Computed values

According to r²SCAN molecular dynamics, one impact of a neutral 25 eV Ar atom on dimerized Si(100) (2×1) with a single F chemisorbed on every dimer atom (incident along the normal, aimed at a point 0.1 Å from the middle of the widest gap between the top atoms, on a line that passes 1.89 Å from Si 1.2 Å below the top and 0.15 Å from Si 2.5 Å below the top, slab at 0 K) (remark: the slab is thin for this impact; one trajectory, not a mean) has an E_kin of the remaining atoms at the final time step (556 fs) of 2.46 eV, a potential energy change at the end of the simulation (556 fs) of 11.04 eV and a total energy absorbed by the damping that represents the bulk at the final time of 556 fs of 11.25 eV.

At the r²SCAN molecular dynamics level, one impact of a neutral 15 eV He atom on clean W(100) (incident along the normal, on a line that passes 1.63 Å from W at the top and 1.06 Å from W 1.5 Å below the top, slab at 0 K) (remark: one trajectory, not a mean) shows an E_kin of the remaining atoms at the final time step (240 fs) of 3.72 eV, a potential energy change at the end of the simulation (240 fs) of 3.53 eV and a total energy absorbed by the damping that represents the bulk at the final time of 240 fs of 1.84 eV.